Calculated properties

gas-phase dissociative ionization e⁻ + LaH(iPr)2 → LaH(iPr) + iPr⁺ + 2 e⁻
functional: CCSD(T)//ωB97X-D3(BJ)
remark: not checked against measurements
0 K thermochemical limit for the reaction: 9.94 eV

monoclinic Ga$_{2}$O$_{3}$, point defect Ni$_\text{Ga}$, charge +1, on the Ga site with 6 O at 1.94 to 2.07 Å, atom: Ga with 6 O at 1.92 to 2.11 Å, 3.1 Å from the defect
functional: r2SCAN meta-GGA
ground-state Bader charge of Ga: 1.99 e
Bader charge difference Δq of Ga (defective minus pristine crystal): -0.01 e

beta-Si$_{3}$N$_{4}$, Ge$_\text{Si}$-Si$_\text{N}$, lowest-energy structure taken separately for each charge
functional: HSE06 hybrid DFT
remark: not checked against measurements
hydrostatic strain-induced shift in formation energy for charge state q = -1 at ΔV/V = -1.5%, with E$_{F}$ at the valence band maximum: 292 meV
hydrostatic strain-induced shift in formation energy for charge state q = -1 at ΔV/V = +1.5%, with E$_{F}$ at the valence band maximum: -302 meV
strain-induced shift in formation energy under -2% in-plane biaxial strain on (001), q = -1, E$_{F}$ = E$_{VBM}$: 475 meV
strain-induced shift in formation energy under +2% in-plane biaxial strain on (001), q = -1, E$_{F}$ = E$_{VBM}$: -552 meV
ΔE$_{form}$ (-1% strain, uniaxial stress ∥ [100], q = -1, E$_{F}$ at VBM, most stable orientation): -119 meV
ΔE$_{form}$ (+1% strain, uniaxial stress ∥ [100], q = -1, E$_{F}$ at VBM, most stable orientation): -228 meV

amorphous Ga-Zn-O with Ga:Zn = 1:1, O atom (bonded to 1 Ga and 2 Zn; to 2 Ga and 1 Zn without the defect; 3.11 Å from the defect) at an O vacancy (charge +2; the missing O was bonded to 1 Ga and 2 Zn; nearest metals Zn at 2.5 Å, Zn at 2.5 Å, Ga at 2.8 Å, Ga at 3.1 Å and Ga at 3.4 Å)
functional: HSE06 on r2SCAN geometries
remark: such values missed their lab check; a learned potential made the glass; includes a lasting rearrangement of the glass
¹⁷O quadrupolar coupling constant C_Q: 5.73 MHz

MoP (space group P$\bar{6}$m2), Mg diffusing interstitially
functional: RPBE on r2SCAN geometries
remark: not checked against measurements
migration barrier within the (001) plane: 0.91 eV
activation energy for migration in three dimensions: 1.39 eV
dissolution energy of Mg at the rate-limiting saddle point (reference: bulk magnesium): 6.74 eV

baddeleyite (ZrO$_{2}$), point defect Ru$_\text{Zr}$, charge 0, spin 1, about C1 symmetry, nucleus: Zr with 7 O at 2.06 to 2.30 Å, 3.34 Å from the atom with the most spin
functional: HSE06 hybrid DFT
remark: hardly checked against measurements for such a metal; the isotropic part lacks core polarization
anisotropic component (A∥ − A$_{iso}$)/2 of the ⁹¹Zr hyperfine tensor: -0.73 MHz

amorphous In-Ga-O with In:Ga = 1:5, Ga atom (bonded to 4 O; 3.50 Å from the defect) at an O vacancy holding one H (charge -1; as H on metal; the missing O was bonded to 3 Ga; nearest metals Ga at 1.8 Å, Ga at 1.8 Å, Ga at 2.6 Å, Ga at 3.4 Å and Ga at 3.5 Å)
functional: r2SCAN meta-GGA
remark: such values missed their lab check; a learned potential made the glass; metals trap two of the electrons, and in HSE06 such forms are almost never as stable as charge +1; includes a lasting rearrangement of the glass
⁷¹Ga quadrupole coupling C_Q (eQV_zz/h): 18.5 MHz
asymmetry parameter of the nuclear quadrupole interaction: 0.17

amorphous In-Zn-O with In:Zn = 1:1, In atom (bonded to 5 O; to 6 O without the defect; 2.46 Å from the defect) at an O vacancy with one H 4.6 Å away (charge -1; as H on metal; the missing O was bonded to 3 In and 1 Zn; the metals nearest to the vacant site are In at 1.7 Å, In at 2.3 Å, In at 2.5 Å, In at 2.5 Å and Zn at 3.5 Å)
functional: LAK on r2SCAN geometries
remark: such values missed their lab check, which had only other elements; a learned potential made the glass; it may ionize in a larger cell; metals trap two of the electrons, and in HSE06 such forms are almost never as stable as charge +1
QCC C_Q for In-115: -161 MHz